DFT results

According to DFT (r2SCAN), TlCrPa2O8 (Cmmm) has a mh* along a of 18 mₑ and a hole effective mass along b of 19 mₑ.

At the DFT (r2SCAN) level, Hf2TiIn3 (Cmmm) shows a magnetic moment per atom of 0.00 μB/atom.

At the r2SCAN+SOC level, TaCo2Cu (I4/mmm) shows an orbital moment μL of Co for spins parallel to the c axis of 0.076 μ_B and a Co orbital moment for magnetization along the a axis of 0.058 μ_B.

According to hybrid DFT (HSE06), Li2US3 (C2/m) has a calculated Eg of 2.26 eV.